First-principles data

compound & symmetry & system & method & frequency of the lowest Γ-point optical mode (negative values denote imaginary frequencies) [cm-1] \\
\hline
ZrSe2Br2 & C2/m & - & rVV10 & 50.34 \\
V2Se & P4/nmm, tetragonal & at the lattice parameters of V2Te & rVV10 & 20.99 \\
ordered Mg0.4Hg0.2Zn0.4Te & R3m, rhombohedral & - & hybrid DFT (HSE06) & 19.66 \\
In3BSbAs3 & R3m & - & DFT (r2SCAN) & 36.06 \\